r2SCAN meta-GGA run on N7Zr8 (Fm-3m) finished: formation energy = -1.83 eV per atom
r²SCAN+rVV10 run on calcium iodate (P2_1) finished: formation energy = -1.16 eV per atom [lab value: Ca(IO3)2 (P21/c): formation enthalpy -1002.5 kJ/mol, or -1.1545 eV/atom (single crystal, 298 K)]